Simulation summary

At the vdW-DF2 level, Sn$_{2}$TiS$_{6}$ (No. 12) shows an E$_{f}$ of -0.72 eV per atom.
At the HSE06 level, ordered Zr$_{0.5}$Hf$_{0.5}$V$_{2}$ (No. 216) shows an E$_{f}$ of 0.11 eV per atom.
According to optB86b-vdW, CaCuPtSi$_{2}$ (No. 119) has an E$_{f}$ of -0.68 eV per atom.
At the mBEEF level, WRu$_{2}$Cu (No. 123) shows an E$_{f}$ of 0.23 eV per atom.
At the PET-MAD-S 1.6 (machine-learned potential) level, Tl2In3Cl2Br3 (Cm) shows an E$_{f}$ of -0.96 eV per atom.
According to r2SCAN-L, HfNb2Ti3N6 (P312) has an E$_{f}$ of -1.40 eV per atom.
At the HSE06+D3(BJ) level, YAt$_{3}$ (No. 63) shows an E$_{f}$ of -1.66 eV per atom.
At the SCAN level, YScAg2 (Fm-3m) shows an E$_{f}$ of -0.39 eV per atom.
According to LDA, TaAl$_{2}$Cu (No. 123) has an E$_{f}$ of -0.27 eV per atom.
According to r2SCAN+rVV10, BeInAlS$_{4}$ (No. 82) has an E$_{f}$ of -1.14 eV per atom.
At the PET-MAD-S 1.6 (machine-learned potential) level, NbSi$_{3}$CGe$_{3}$ (No. 25) shows an E$_{f}$ of 0.22 eV per atom.
At the HSE06 level, MgAgInSn (No. 156) shows an E$_{f}$ of -0.02 eV per atom.
At the SCAN+rVV10 level, Pt$_{2}$Cu$_{3}$Al$_{3}$ (No. 189) (remark: doubtful: it includes the strain energy of another functional's geometry) shows an E$_{f}$ of -0.69 eV per atom.
According to LDA, KNaCa2Cl2Br4 (Amm2) has an E$_{f}$ of -2.33 eV per atom.
At the TPSS level, Ta$_{2}$CAs (No. 160) shows an E$_{f}$ of -0.60 eV per atom.
According to rSCAN, Sr$_{2}$CaBN$_{3}$ (No. 123) (remark: doubtful: it includes the strain energy of another functional's geometry) has an E$_{f}$ of -1.12 eV per atom.